| crystal | space group | system | method | remark | surface energy [J/m²] | experiment |
|---|---|---|---|---|---|---|
| LaCuGa | No. 189 | (10-10) slab, slab thickness = 6.1 Å | PET-OMAD-S (machine-learned potential) | - | 1.1 | - |
| Sc4Rh2CuZn | R-3m | (10-10) surface, 6.6 Å film | HSE06 | doubtful: it includes the strain energy of another functional's geometry | 1.6 | - |
| LaY4Se5 | No. 166 | (11-20) slab, slab thickness = 6.1 Å | GGA-PBEsol | - | 1.0 | - |
| BaSrPdGa | No. 160 | (11-20) slab, slab thickness = 6.7 Å | N12-SX | doubtful: it includes the strain energy of another functional's geometry | 0.6 | - |
| HgZnSeTe | No. 31 | (100) slab, slab thickness = 8.5 Å | r²SCAN | - | 0.2 | - |
| Pt2Ni2Cu5Al | No. 5 | (100) slab, slab thickness = 8.4 Å | GGA-PBEsol | - | 1.7 | - |
| Pd6AuIn5 | No. 71 | (001) slab, slab thickness = 13.6 Å | r²SCAN | - | 0.9 | - |
| Ni | Fm-3m | (110) surface, 4.9 Å film | GGA-PBEsol | - | 2.7 | Ni (Fm-3m): mean surface energy 1.94 J/m² (at melting point, in vacuum, zero creep) |
| CsSnSe3 | No. 2 | (100) slab, slab thickness = 5.9 Å | PET-OMAD-S (machine-learned potential) | - | 0.1 | - |
| Ca3PdAl3Ge2 | P-62m | (10-10) surface, 6.0 Å film | r²SCAN | - | 1.2 | - |
| HfTi4MoN6 | No. 12 | (110) slab, slab thickness = 8.6 Å | HSE06 | doubtful: it includes the strain energy of another functional's geometry | 2.2 | - |
| CaTl2Br4 | No. 12 | (100) slab, slab thickness = 18.3 Å | GGA-PBEsol | - | 0.1 | - |
| Rb2Au2SeTe | No. 38 | (010) slab, slab thickness = 14.0 Å | PET-MAD-S 1.6 (machine-learned potential) | doubtful: the cells may differ in a second way, such as a distortion that only some of them made, so their differences needn't come from the stated change | 0.2 | - |
| ScPdAuZn | No. 216 | (110) slab, slab thickness = 11.3 Å | LDA | doubtful: it includes the strain energy of another functional's geometry | 1.7 | - |
| Pt5Au4 | No. 139 | (110) slab, slab thickness = 12.0 Å | vdW-DF3-opt2 | doubtful: it includes the strain energy of another functional's geometry | 1.6 | - |
| Ti2Te | I4/mmm | (101) surface, 13.0 Å film | HISS | doubtful: it includes the strain energy of another functional's geometry | 1.5 | - |